r²SCAN+D4 predicts that ThNCl (#129) has a net magnetic moment μ of 0.0 μ_B/atom.

HSE06 predicts that Rb2PtCl4 (P4/mmm) has a theoretical E_g^dir of 3.50 eV.